Computed values

clean (111) surface of rhodium, surface Rh atom (bonded to 9 Rh, and to N of the adsorbate; 0.1 Å above the adsorbate-free surface's top heavy atom; one of 3 alike) beside intact adsorbed NH, coverage 1.01 per nm² | r2SCAN+rVV10 | shortest bond length Rh-Rh: 2.64 Å | longest bond length Rh-Rh: 2.75 Å | bond length Rh-N (to the adsorbate): 1.97 Å